binary-encounter-Bethe (BEB) theory on G0W0 levels//ωB97X-D3(BJ) run on gaseous Ni(CO)2(py), name: dicarbonyl(pyridine)nickel (remark: not checked against measurements) finished: total electron impact ionisation cross-section at 8 eV = 0.298 Å², total electron impact ionisation cross-section at 10 eV = 1.02 Å², total electron impact ionisation cross-section at 12 eV = 1.93 Å², total electron impact ionisation cross-section at 15 eV = 3.73 Å², total electron impact ionisation cross-section at 20 eV = 8.18 Å², total electron impact ionisation cross-section at 30 eV = 15.2 Å²
binary-encounter-Bethe (BEB) theory on G0W0 levels//ωB97X-D3(BJ) run on gaseous SnH(NH2)2, name: diamidohydridotin (remark: not checked against measurements) finished: total electron impact ionisation cross-section at 8 eV = 0.0416 Å², total electron impact ionisation cross-section at 10 eV = 0.383 Å², total electron impact ionisation cross-section at 12 eV = 1.10 Å², total electron impact ionisation cross-section at 15 eV = 2.55 Å², total electron impact ionisation cross-section at 20 eV = 4.96 Å², total electron impact ionisation cross-section at 30 eV = 8.08 Å²
binary-encounter-Bethe (BEB) theory on G0W0 levels//ωB97X-D3(BJ) run on gaseous RhCp(C2H4)(CO), name: carbonyl(cyclopentadienyl)(ethylene)rhodium (remark: not checked against measurements) finished: total electron impact ionisation cross-section at 8 eV = 0.111 Å², total electron impact ionisation cross-section at 10 eV = 1.02 Å², total electron impact ionisation cross-section at 12 eV = 2.62 Å², total electron impact ionisation cross-section at 15 eV = 5.51 Å², total electron impact ionisation cross-section at 20 eV = 11.2 Å², total electron impact ionisation cross-section at 30 eV = 19.6 Å²
binary-encounter-Bethe (BEB) theory on Hartree-Fock orbitals with an ωB97M-V threshold run on gaseous Hf(EtCp), name: (ethylcyclopentadienyl)hafnium (remark: not checked against measurements; its ionization threshold is unsure) finished: total electron impact ionisation cross-section at 8 eV = 1.85 Å², total electron impact ionisation cross-section at 10 eV = 3.61 Å², total electron impact ionisation cross-section at 12 eV = 5.45 Å²
binary-encounter-Bethe (BEB) theory on Hartree-Fock orbitals with an ωB97M-V threshold run on gaseous In(NMe2), name: (dimethylamido)indium (remark: not checked against measurements) finished: total electron impact ionisation cross-section at 8 eV = 0.142 Å²
binary-encounter-Bethe (BEB) theory on G0W0 levels//ωB97X-D3(BJ) run on gaseous Ru(EtCp)Et(CO), name: carbonyl(ethyl)(ethylcyclopentadienyl)ruthenium (remark: not checked against measurements) finished: total electron impact ionisation cross-section at 8 eV = 0.169 Å², total electron impact ionisation cross-section at 10 eV = 1.41 Å², total electron impact ionisation cross-section at 12 eV = 3.13 Å², total electron impact ionisation cross-section at 15 eV = 6.64 Å², total electron impact ionisation cross-section at 20 eV = 13.9 Å², total electron impact ionisation cross-section at 30 eV = 24.4 Å²
binary-encounter-Bethe (BEB) theory on G0W0 levels//ωB97X-D3(BJ) run on gaseous Co(acac)(CO), name: (acetylacetonato)(carbonyl)cobalt (remark: not checked against measurements) finished: total electron impact ionisation cross-section at 8 eV = 0.0105 Å², total electron impact ionisation cross-section at 10 eV = 0.490 Å², total electron impact ionisation cross-section at 12 eV = 1.32 Å², total electron impact ionisation cross-section at 15 eV = 3.03 Å², total electron impact ionisation cross-section at 20 eV = 7.43 Å², total electron impact ionisation cross-section at 30 eV = 14.3 Å²
binary-encounter-Bethe (BEB) theory on G0W0 levels//ωB97X-D3(BJ) run on gaseous Ti(NEtMe), name: (ethylmethylamido)titanium (remark: not checked against measurements; a ground state's spin is unsure) finished: total electron impact ionisation cross-section at 8 eV = 0.762 Å², total electron impact ionisation cross-section at 10 eV = 1.98 Å², total electron impact ionisation cross-section at 12 eV = 3.12 Å², total electron impact ionisation cross-section at 15 eV = 5.11 Å², total electron impact ionisation cross-section at 20 eV = 8.70 Å², total electron impact ionisation cross-section at 30 eV = 13.4 Å²
binary-encounter-Bethe (BEB) theory on G0W0 levels//ωB97X-D3(BJ) run on gaseous As(NEt2)2(OH), name: bis(diethylamino)(hydroxy)arsine (remark: not checked against measurements) finished: total electron impact ionisation cross-section at 8 eV = 0.00773 Å², total electron impact ionisation cross-section at 10 eV = 0.581 Å², total electron impact ionisation cross-section at 12 eV = 1.56 Å², total electron impact ionisation cross-section at 15 eV = 4.87 Å², total electron impact ionisation cross-section at 20 eV = 12.4 Å², total electron impact ionisation cross-section at 30 eV = 23.6 Å²
binary-encounter-Bethe (BEB) theory on G0W0 levels//ωB97X-D3(BJ) run on gaseous Ga(MeCp)Me, name: methyl(methylcyclopentadienyl)gallium (remark: not checked against measurements) finished: total electron impact ionisation cross-section at 8 eV = 0.200 Å², total electron impact ionisation cross-section at 10 eV = 1.13 Å², total electron impact ionisation cross-section at 12 eV = 2.28 Å², total electron impact ionisation cross-section at 15 eV = 4.67 Å², total electron impact ionisation cross-section at 20 eV = 9.50 Å², total electron impact ionisation cross-section at 30 eV = 16.2 Å²
binary-encounter-Bethe (BEB) theory on G0W0 levels//ωB97X-D3(BJ) run on gaseous Mo(CO)4(NMe3), name: tetracarbonyl(trimethylamine)molybdenum (remark: not checked against measurements) finished: total electron impact ionisation cross-section at 8 eV = 0.361 Å², total electron impact ionisation cross-section at 10 eV = 1.61 Å², total electron impact ionisation cross-section at 12 eV = 2.82 Å², total electron impact ionisation cross-section at 15 eV = 4.86 Å², total electron impact ionisation cross-section at 20 eV = 10.9 Å², total electron impact ionisation cross-section at 30 eV = 20.0 Å²
binary-encounter-Bethe (BEB) theory on G0W0 levels//ωB97X-D3(BJ) run on gaseous HfF3(NH3), name: amminetrifluorohafnium (remark: not checked against measurements) finished: total electron impact ionisation cross-section at 8 eV = 0.235 Å², total electron impact ionisation cross-section at 10 eV = 0.605 Å², total electron impact ionisation cross-section at 12 eV = 0.907 Å², total electron impact ionisation cross-section at 15 eV = 1.45 Å², total electron impact ionisation cross-section at 20 eV = 3.44 Å², total electron impact ionisation cross-section at 30 eV = 6.59 Å²